DFT results

We ran r2SCAN meta-GGA on S at the Σ7 (321)[-111] symmetric tilt grain boundary in fcc Ir (substituting for Ir, 1.21 solute atoms per nm²) and found that its shortest sulfur-iridium distance is 2.28 Å, its Bader partial charge on the S solute is -0.24 e and its expansion normal to the boundary relative to the clean boundary is 0.02 Å.